Calculated properties

The reaction Si-H* + PCl3 → Si-Cl* + PHCl2 on hydrogen-passivated Si0.5Ge0.5(100)-(2×1) surface with a single H on every dimer atom (1.22 nm² of surface per supercell) was studied in HSE06-D3(BJ)//r2SCAN+rVV10 (remark: not checked against measurements; one random arrangement of the alloy), where its final-state energy with products adsorbed, relative to reactants at infinite separation equals -1.07 eV, its energy of the separated products relative to the separated reactants equals -0.68 eV and its energy of desorption of the volatile product equals 0.39 eV.

gaseous CF3CFCF2I was studied in ωB97M-V//ωB97X-D3(BJ) (remark: not checked against measurements), where its adiabatic electron affinity EA_ad (anion fragments into a weakly bound complex) equals 3.58 eV.

N at the (11-23)[1-100] symmetric tilt grain boundary in hcp Ru (1.21 solute atoms per nm²) was studied in RPBE (remark: the same calculation in r2SCAN missed its lab check), where its minimum segregation energy over all sites, relative to the most stable bulk Ru site (negative if bound) equals -1.42 eV.

Within PBEsol on r2SCAN geometries, the Al_N defect in divanadium nitride (space group P-31m) (lowest-energy inequivalent site) (remark: not checked against measurements) is found to have an Al impurity formation energy, referenced to bulk Al and N2 of 7.51 eV.

Within r2SCAN+rVV10//rev-vdW-DF2, CH3C(C)CH on the (110) surface of molybdenum (remark: the same calculation in rev-vdW-DF2 missed its lab check) is found to have an E_f (vs. CH4(g), H2(g)) of 2.79 eV.

A C atom (in C7H6O; bonded to H and 2 C; one of 5 alike) of reacted benzaldehyde (inserted into a surface Si-O bond) on dried non-crystalline SiO2 with strained, surface-exposed Si and free OH at an areal density of 1.4 nm⁻² (adsorbate coverage of 0.69 per nm²) was studied in r2SCAN on r2SCAN+rVV10 geometries (remark: one small patch, and a learned potential made the glass; the surface is metastable, as it has a lower form; other products may be lower), where its atoms-in-molecules (AIM) charge on C in the ground state equals -0.04 e, its Bader charge on C in the core-hole state, including the charge of the hole equals -1.24 e, its Bader electrons gained by the adsorbate upon core-hole creation (overestimates the charge transfer) equals 0.10 and its CLS_max − CLS_min for C 1s over like atoms (initial state) equals 0.19 eV.

PH adsorbate on Ni-terminated δ-Ni2Si(100) (lattice axes b < a < c) was studied in r2SCAN+rVV10//rev-vdW-DF2 (remark: the same calculation in rev-vdW-DF2 missed its lab check), where its E_f (vs. PH3(g), H2(g)) equals -1.37 eV.

O vacancy near the amorphous HfO2/amorphous Al2O3 interface (z = 5.2 Å into a-HfO2 (z = 0 at interface 2), bonding neighbors: 4 Hf) was studied in HSE06 (remark: one site in one model), where its total spin magnetic moment (q = 0) equals 0.00 Bohr magnetons and its shortest distance between Hf atoms on opposite sides of the vacancy, charge state 0 equals 3.24 angstrom.

A Zn atom (neighbours O at 2.00, 2.00, 2.03 and 2.05 Å; H at 1.76 Å; nearest metal Zn at 2.99 Å; 1.76 Å from the defect) at interstitial H (charge 0; as H on metal; nearest metals Zn at 1.8 Å, Zn at 1.9 Å, Zn at 2.9 Å, Zn at 2.9 Å and Ga at 3.2 Å) in amorphous In-Ga-Zn oxide (In:Ga:Zn = 1:1:4) was studied in HSE06 on r2SCAN geometries (remark: a learned potential made the glass; the isotropic part lacks core polarization; this form is never the stable one in HSE06), where its Fermi contact term a_iso for ⁶⁷Zn equals -52.1 MHz, its ⁶⁷Zn hyperfine coupling Axx (smallest-magnitude principal value) equals -38.7 MHz, its ⁶⁷Zn HFC tensor principal value of intermediate magnitude equals -52.8 MHz and its largest-magnitude ⁶⁷Zn A-tensor principal component equals -64.9 MHz.

The reaction BH* → B* + H* (decomposition of an adsorbed fragment; the group's H moves to a surface Ge atom that is two bonds from its site) bridging the two atoms of one dimer (Ge and Ge) on otherwise clean Ge(001)-(2×1) surface (slab model with a 2.56 nm² lateral cell) was studied in transition-state theory on HSE06-D3(BJ)//r2SCAN+rVV10 (remark: r2SCAN+rVV10 missed its lab check on barriers), where its log10 of the rate constant in s⁻¹ at 300 °C equals -2.8, its log10 of the rate constant in s⁻¹ at 400 °C equals -0.4 and its log10 of the rate constant in s⁻¹ at 500 °C equals 1.4.

Within r2SCAN-D4//ωB97X-D3(BJ), the gas-phase ion-pair formation e⁻ + C5F12 → CF3CF2CF2CF2CF2⁺ + F⁻ + e⁻ (parent molecule: perfluoropentane) (remark: not checked against measurements) is found to have a 0 K thermochemical threshold energy of 10.71 eV.

Within scalar-relativistic LDA, a pair of neutral S and Hf atoms in vacuum (lowest-energy spin-unrestricted solution found) (remark: unlike r2SCAN's) is found to have a twice the total spin projection (2S_z) at 0.9 Å of 0.00, a twice the total spin projection (2S_z) at 1.1 Å of 2, a twice the total spin projection (2S_z) at 1.2 Å of 2 and a twice the total spin projection (2S_z) at 1.3 Å of 0.00.

The Al_Mo defect in Al5Mo (space group R-3c) was studied in RPBE + dilute-defect thermodynamics (remark: not checked against measurements), where its E_f^eff (300 °C, stoichiometric) equals 0.78 eV, its effective defect formation energy E_f,eff from the local Arrhenius slope of concentration at 300 °C, off-stoichiometric with 0.2 at.% excess Al equals 0.00 eV and its effective defect formation energy E_f,eff from the local Arrhenius slope of concentration at 300 °C, off-stoichiometric with 0.2 at.% excess Mo equals 2.98 eV.

The W_Ga defect in indium gallium zinc oxide (space group P2/m) (ordered cation sublattice, most stable configuration taken separately for each charge state) was studied in r2SCAN (remark: the supercell may bias an open shell's anisotropy; not checked against measurements), where its lowest diagonal component of the elastic dipole tensor in its principal axes, for charge state +2 and a Fermi level at the valence band edge (positive if it swells the crystal) equals 7.5 eV, its intermediate principal component of the defect elastic dipole in charge state +2, Fermi energy at the valence-band maximum, positive for a defect that expands the host equals 8.6 eV and its largest elastic dipole eigenvalue at charge +2, Fermi energy at the valence-band maximum (positive if the lattice expands) equals 18.4 eV.

The reaction O-H* + Ru(EtCp)2 → O-Ru(EtCp)* + EtCpH (Ru(EtCp)2 = bis(ethylcyclopentadienyl)ruthenium) at a full inhibitor layer of aniline (bound by aniline + OH* → C6H6N* + H2O; 3.9 per nm²), less one molecule per cell, on a-Ta2O5 with an OH site density of 4.7 sites/nm² (in-plane cell area 1.27 nm², pressure of the gas 10 Pa) was studied in transition-state theory on rev-vdW-DF2//r2SCAN+rVV10 (remark: not checked against measurements; crowded by its periodic images; from a constrained structure, not a true saddle; one patch of a glass that a learned potential made; the slab has a lower form; with estimated vibrations), where its Arrhenius Ea of the reaction from the adsorbed state at 250 °C equals 1.09 eV, its log10(k/s⁻¹) from the adsorbed state at 250 °C equals 1.6 and its log10 of the one-way (forward) rate per site in s⁻¹ at 250 °C, with no reverse reaction equals -7.3.

Within r2SCAN, the coincidence interface of NiAl(110) with O-terminated α-quartz SiO2(0001) (15:8 surface unit cells, twist angle 30°, in-plane strain in SiO2 of 2.9% and 0.8%) (remark: an idealized interface; a lower structure may exist; the partner has distorted) is found to have a d_min(Al-O) across the interface of 1.72 angstrom, a d_min(Al-Si) across the interface of 2.82 angstrom, a d_min(Ni-O) across the interface of 2.18 angstrom and a d_min(Ni-Si) across the interface of 3.21 angstrom.